Q: What does RPBE give for Mg2CdZnSe4 [R-3m]?
A: The volume per atom is 22 Å^3/atom.